Q: What does DFT (r2SCAN) give for NdPd3Se4 (neodymium palladium selenide) [Pm-3n, #223]?
A: The r2SCAN resistivity of a square wire of width 8 nm at 300 K, including any spin-orbit correction is 118.6 μΩ-cm, the τ_Drude(300 K) is 9.2 fs, the ρph(77 K) from Ziman's formula (r2SCAN, with any SOC correction) is 18.33 μΩ-cm, the ħω_p (r²SCAN) is 2.47 eV, the temperature coefficient of the phonon-limited resistivity at 300 K (r2SCAN, with any spin-orbit correction) is 0.345 % per K and the ratio of worst-direction to best-direction resistivity in r2SCAN, after any SOC correction is 1.00.

Q: What does r2SCAN's bands fitted to HSE06's (with spin-orbit coupling) give for Ag2CdSnTe4 (silver cadmium tin telluride) [I-4, #82] (temperature: 600, bands: hse06, carriers: electrons, doping: 19)?
A: The HSE06+SOC band gap of the bands used is 0.57 eV.

Q: What does r2SCAN, with independent particles give for full-Heusler Co2TiSi?
A: The extinction coefficient κ of the film at a wavelength of 365 nm is 3.84 and the real part of the film's complex refractive index at 365 nm is 3.94.

Q: What does r2SCAN, Reuss's bound at 300 K give for yttrium gallium garnet (YGG)?
A: The Reuss bulk modulus KR at 300 K (r2SCAN) is 168.5 GPa.
As measured, Y3Ga5O12 (Ia-3d) has a bulk modulus of 175 GPa (garnet, single crystal, from measured elastic constants, Brillouin scattering).